Computed values

- Y₅InTe₄ (I4/m): r2SCAN+rVV10 E_form -1.41 eV per atom
- Nb₄AlSiC₂ (P6̄m2): r2SCAN meta-GGA E_form -0.60 eV per atom
- Li₄Ce₃ZrSe₈ (R3̄m): r2SCAN meta-GGA E_form -1.80 eV per atom
- CH₉Cl₂N₅ (P2₁/c): r2SCAN+rVV10 E_form -0.35 eV per atom
- Ti₄VB₆ (Cmmm): r2SCAN meta-GGA E_form -0.88 eV per atom
- CuAgAl₂ (P4/mmm): r2SCAN meta-GGA E_form -0.07 eV per atom
- Sr₂Cu₄As₃P (P4̄m2): r2SCAN meta-GGA E_form -0.60 eV per atom
- Sc₃PtO (Cmcm): r2SCAN meta-GGA E_form -1.89 eV per atom
- Sc3Ta2NbC6 (C2/m): r2SCAN meta-GGA E_form -0.80 eV per atom
- Na₄SrSi₂Te₆ (C2): r2SCAN+rVV10 E_form -0.94 eV per atom
- HfVAs (Pnma): r2SCAN meta-GGA E_form -0.89 eV per atom
- RbSrHgBi (F4̄3m): r2SCAN+rVV10 E_form -0.66 eV per atom
- IrPt₂Ga₈ (C2/m): r2SCAN meta-GGA E_form -0.41 eV per atom
- Ba₃ZnIn₃ (C2/m): r2SCAN meta-GGA E_form -0.49 eV per atom
- Y2Ni3Ge (R-3m): r2SCAN meta-GGA E_form -0.50 eV per atom
- RbPu₄O₁₂ (C2/m): r2SCAN meta-GGA E_form -2.63 eV per atom